* SiMe3(NHSiMe3) adsorbed on hydroxylated wurtzite ZnO(0001), with 5.6 bridging OH per nm², coverage 0.92 per nm², intact: r2SCAN+rVV10 (remark: the slab has an unscreened polarization field; a bond of the surface opens) closest H···O hydrogen-bonding contact, adsorbate N-H as donor 1.89 Å, largest change in nitrogen-hydrogen bond length on adsorption 0.025 Å